Calculated properties

An O atom (bonded to 1 In and 3 Zn; 2.90 Å from the defect) at interstitial H (charge +1; as a hydroxyl; nearest metals Zn at 2.4 Å, Zn at 2.5 Å, Zn at 2.7 Å, In at 2.8 Å and Zn at 3.0 Å) in non-crystalline In-Zn oxide of metal composition In:Zn = 1:3 was studied in HSE06 on r²SCAN geometries (remark: such values missed their lab check; a learned potential made the glass), where its electric quadrupole coupling constant C_Q of the O-17 nucleus equals 2.25 MHz.
An O atom (bonded to 2 In and 1 Zn; 3.46 Å from the defect) at an O vacancy holding two H (charge +2; as one H on metal and a hydroxyl; the missing O was bonded to 1 Ga and 3 Zn; nearest metals Zn at 1.9 Å, Zn at 2.0 Å, Zn at 2.3 Å, Ga at 3.1 Å and Zn at 3.4 Å) in amorphous In-Ga-Zn oxide (In:Ga:Zn = 2:1:3) was studied in r2SCAN (remark: not checked against measurements; a learned potential made the glass; without the cell's charged background, about 0.2 eV higher per unit of positive charge; with the core hole its sign may differ), where its initial-state O 1s core-level shift (CLS) from the mean O binding energy in the defect-free film equals -0.09 eV and its defect-induced initial-state shift in the O 1s binding energy of the same atom equals 0.40 eV.
Within r2SCAN, the N–Si complex (N_O–Si_Ga) in beta-gallium sesquioxide (space group C2/m, No. 12) (charge 0, at a 4-fold site of O and a 4-fold site of Ga, Cs symmetry, atom: the defect's N, with 1 Si and 3 Ga as neighbours) is found to have a largest principal self-force constant with all other atoms frozen of 35.8 eV/Å², an on-site force constant along the intermediate principal axis (all other atoms fixed) of 16.9 eV/Å² and a smallest eigenvalue of the on-site force-constant matrix with all other atoms held fixed of 14.0 eV/Å².
Within rev-vdW-DF2, subsurface interstitial N under the Al/Ni-terminated NiAl(110) surface (the most weakly bound atom of an adsorbed layer of 5.7 N atoms/nm² (4 per cell), with the others left on the surface, most stable site 2.15 to 4.3 Å deep) is found to have a maximum displacement of a substrate atom due to all N atoms in the supercell of 0.88 angstrom and a total strain energy of the substrate in the simulation cell, arising from all its N atoms of 2.85 eV.
An ordered monolayer of the alcohol C18H38O (R-OH → RO* + ½ H2, R = octadecyl) on clean tantalum (110) surface (4.35 molecules/nm², 1 per cell) was studied in rev-vdW-DF2 (remark: this kind of calculation missed its lab check; such changes were mostly too negative), where its work function difference (coated minus uncoated) equals -2.39 eV.
Within PBEsol, Mg-substituted wurtzite ZnS (50% cation-site substitution) (unstressed, one Zn24Mg24S48 SQS, +P to −P along the lowest unconstrained path located, 48 f.u. switched) (remark: not checked against measurements) is found to have a polarization switching barrier of 62.0 meV per formula unit.
One CO molecule in amorphous GeS2 (at one cell's bottleneck, centred 2.21 Å from the nearest atom of the undisturbed glass, closest contact C to S 2.79 Å) was studied in rev-vdW-DF2 on r²SCAN+rVV10 geometries (remark: not checked against measurements; a learned potential made the glass), where its overall permeation barrier along the optimal minimum-energy path (MEP) through the glass, referenced to the isolated gas species equals 0.51 eV and its bottleneck energy of the easiest diffusion path through the glass, relative to the most stable site equals 0.77 eV.
Within r²SCAN molecular dynamics, one impact of a neutral 5 eV O atom on clean TiN(100) surface (normal incidence, impact parameter 1.08 Å to a topmost N and 1.12 Å to Ti at 0.2 Å below the top, T = 0 K, at maximum force on the projectile) (remark: one trajectory, not a mean) is found to have a force on the bombarding species of 29.5 eV/Å, a projectile–nearest Ti distance of 1.36 angstrom and a depth z of the projectile (z = 0 at the topmost host atom, z > 0 below) of -0.85 angstrom.
the reaction CCHCHCHC* → CHCHCHC* + C* on Ru/Si-terminated CsCl-type RuSi(110) precovered with 14.4 Si per nm² (slab area 0.97 × 10⁻¹⁴ cm² per cell) was studied in optB88-vdW//rev-vdW-DF2 (remark: the same calculation in rev-vdW-DF2 missed its lab check on clean surfaces' barriers; the surface itself rearranges; the barrier may be too high, as the path starts above the reactants' lowest state; the layer rearranges into a higher form than its reference, and a lower one may exist), where its energy barrier for the surface reaction from the adsorbed initial state equals 1.66 eV and its Ea of the reverse step, with the products adsorbed apart as the reference equals 1.17 eV.
Within rev-vdW-DF2, scission of surface-bound Hf(NH2)I4 into surface-bound HfI4 and NH2 on the Hf/N termination of HfN(100) (remark: this method puts whole depositions too far uphill) is found to have an energy of reaction with all species adsorbed separately of -0.08 eV.
The reaction Al-O + HCl → Al-Cl + H-O of one molecule with one Al-O bond in Zr2Al2O7 in the amorphous state (local environment of one typical 1.83 Å bond: 4 O around the attacked Al, 3 Al and 1 Zr around the departing O, with angles of 92°, 101° and 110° to the bond at the latter) was studied in PBE0-D3(BJ) on r²SCAN+rVV10 geometries (remark: a learned potential made the glass; the molecule falls apart with no barrier; the attacked bond doesn't fully break), where its computed cell bandgap at the Γ point after the reaction equals 5.63 eV.
The etch step *Sn + *OH + HBr(g) → *Sn-Br + H2O(g) (HBr turning OH into H2O) on hydroxylated rutile SnO2(110), with 4.7 terminal OH and 4.7 bridging OH per nm² (simulation box with 1.29 nm² in-plane area) was studied in r²SCAN+rVV10 (remark: sensitive to the slab's thickness; the saddle covers only a later part of the step; so low a frequency is only rough), where its lower limit for the imaginary reaction-coordinate frequency of the activated complex equals 115 cm⁻¹.
Within PBEsol on HSE06 geometries, the In–S complex (In_Ge–S_Ge) in diamond-cubic germanium (space group Fd-3m, No. 227) (at the measured lattice, charge 0, spin 1/2, about C3v symmetry, nucleus: Ge with 4 Ge at 2.45 to 2.46 Å, 3.92 Å from the atom with the most spin, mean of 6 alike) (remark: the cell is far too small for this state; sensitive to the k-mesh) is found to have a ∫(ρ↑ − ρ↓) dV over the atom's Voronoi cell of 0.014 electrons.
A Li-on-Mo substitution (Li_Mo) in 2H-molybdenum(IV) selenide (using elemental reference phases for the atomic chemical potentials) was studied in rev-vdW-DF2 with HSE06 band edges (remark: not checked against measurements), where its formation energy with the Fermi level at midgap equals 3.22 eV and its stable charge state q at midgap EF equals -1 e.
Cl on C's site next to Ga on Si's site in 4H-SiC (space group P63mc) (4H polytype, charge +1, spin 1/2, on the hexagonal site of C and the hexagonal site of Si, about Cs symmetry, nucleus: Cl with 3 Si at 2.22 to 2.47 Å and 1 Ga at 2.36 Å, part of the defect, 2.47 Å from the atom with the most spin) was studied in r²SCAN on HSE06 geometries, where its ∫(ρ↑ − ρ↓) dV over the atom's Voronoi cell equals 0.020 electrons.
Within DD-PBE0 on HSE06 geometries, the S–Sn complex (S_O–Sn_Hf) in monoclinic hafnium(IV) oxide (space group P2_1/c, No. 14) (charge -1, spin 1/2, on the O site with 3 Hf at a mean 2.08 Å, about C1 symmetry, nucleus: O with 3 Hf at 2.11 to 2.19 Å, 2.46 Å from the atom with the most spin) (remark: this charge is never the stable one) is found to have a ¹⁷O A_iso of -33.6 MHz, a uniaxial hyperfine constant b of the oxygen-17 nucleus (A∥ = a + 2b) of -4.45 MHz, an electric quadrupole interaction constant eQV_zz/h of O-17 of -0.69 MHz and a ∫(ρ↑ − ρ↓) dV over the atom's Voronoi cell of 0.044 electrons.
Within r²SCAN+rVV10//rev-vdW-DF2, the reaction ScCp3(g) + SiHCl3(g) + 5/2 H2(g) → ScSi(s) + 3 CpH(g) + 3 HCl(g) (remark: this method missed its lab check, putting depositions too far uphill) is found to have an electronic energy of reaction of 4.22 eV, a ΔG_rxn (200 °C, each gas at 1 bar) of 2.99 eV, a ΔG_rxn (300 °C, each gas at 1 bar) of 2.71 eV and a ΔG_rxn (400 °C, each gas at 1 bar) of 2.45 eV.
the reaction [CH3][N]1[SiH]2[N]([CH3])[C]12[CH3]* → [CH3][N]1[Si]2[N]([CH3])[C]12[CH3]* + H* on Ni/Si-terminated NiSi(010) (axes b < a < c) was studied in harmonic transition-state theory on optB88-vdW//rev-vdW-DF2 (remark: the same calculation in rev-vdW-DF2 missed its lab check on barriers; it probably has a faster way to split), where its log10 kb (s⁻¹ per site, unit coverages) at 300 °C equals 7.8 and its log10 γ at 300 °C, γ = reaction probability per gas-surface collision equals 0.0.
the reaction Co(iPr-dad)2* → Co(iPr-dad)* + iPr-dad* on Co/Si-terminated CoSi(100) precovered with 15.4 Si per nm² (1.56 nm² cell, iPr-dad: 1,4-diisopropyl-1,4-diazabutadiene) was studied in rev-vdW-DF2 (remark: this method missed its lab check on clean surfaces' barriers; the surface itself rearranges; an adsorbed state may be short-lived; the barrier may be far too high, as the path may not begin at the reactant's lowest pose; the layer is metastable; only an estimate, as no saddle converged), where its energy barrier for the surface reaction from the adsorbed initial state equals 0.55 eV.
Within harmonic transition-state theory on r²SCAN+rVV10//rev-vdW-DF2, the reaction Pt(CH3)3(Cp)* → Pt(CH3)3* + (Cp)* on Si-terminated PtSi(011) (axes b < a < c) precovered with 3.8 CH3 per nm² (1.58 nm² cell) (remark: the same calculation in rev-vdW-DF2 missed its lab check on clean surfaces' barriers; the barrier may be too high, as the path starts above the reactants' lowest state; the saddle has no imaginary mode on a rigid slab; may be too fast, as any rise to the separated fragments isn't counted; further bonds break past the saddle) is found to have a log10 of the forward rate constant in s⁻¹ at 200 °C of -1.5, a log10 of the forward rate constant in s⁻¹ at 300 °C of 1.1, a log10 of the forward rate constant in s⁻¹ at 400 °C of 2.8 and a log10(reaction probability per collision from the gas) at 300 °C, site blocking by the layer ignored of -2.3.
Within HISS, the B–vacancy complex (B_Si–V_N) in beta-trisilicon tetranitride (on N bonded to 3 Si at 1.73 Å on average, magnetization 1 μB per cell at charge -1 and 0 μB per cell at charge -2) (remark: one charge is never the lowest (negative U); the pair isn't bound at some charges) is found to have a configuration coordinate displacement ΔQ for the -1/-2 transition of 5.82 amu^½ Å and a maximum displacement of any atom between the q = -1 and q = -2 geometries of 0.85 angstrom.
Within r2SCAN, an O atom (bonded to 1 Ga and 2 Zn; 3.73 Å from the defect) at an O vacancy (charge +2; the missing O was bonded to 1 Ga and 2 Zn; nearest metals Ga at 1.9 Å, Zn at 2.6 Å, Zn at 3.0 Å, Ga at 3.0 Å and Zn at 3.6 Å) in non-crystalline Ga-Zn oxide of metal composition Ga:Zn = 1:2 (remark: not checked against measurements; a learned potential made the glass; without the cell's charged background, about 0.2 eV higher per unit of positive charge; with the core hole its sign may differ) is found to have an initial-state O 1s core-level shift (CLS) from the mean O binding energy in the defect-free film of -0.27 eV and a defect-induced initial-state shift in the O 1s binding energy of the same atom of -0.23 eV.
Within G0W0@ωB97X-D3(BJ)//ωB97X-D3(BJ), gaseous Mg(NEtMe)(OH) (name: (ethylmethylamido)(hydroxo)magnesium) (remark: not checked against measurements) is found to have a BE of occupied level 8 (levels counted from the highest, degeneracies grouped) of 14.9 eV, a BE of occupied level 9 (levels counted from the highest, degeneracies grouped) of 15.7 eV, a BE of occupied level 10 (levels counted from the highest, degeneracies grouped) of 15.8 eV, a BE of occupied level 11 (levels counted from the highest, degeneracies grouped) of 16.0 eV, a BE of occupied level 12 (levels counted from the highest, degeneracies grouped) of 19.2 eV and a BE of occupied level 13 (levels counted from the highest, degeneracies grouped) of 21.2 eV.
An O atom (bonded to 2 Ga and 1 Zn; 2.92 Å from the defect) at an O vacancy holding one H (charge +1; as H on metal; the missing O was bonded to 3 Ga; nearest metals Ga at 1.6 Å, Ga at 2.2 Å, Ga at 2.7 Å, Zn at 3.2 Å and Ga at 3.5 Å) in non-crystalline Ga-Zn oxide of metal composition Ga:Zn = 2:1 was studied in r2SCAN (remark: such values missed their lab check; a learned potential made the glass), where its electric quadrupole coupling constant C_Q of the O-17 nucleus equals 4.96 MHz and its electric-field-gradient (EFG) asymmetry η equals 0.74.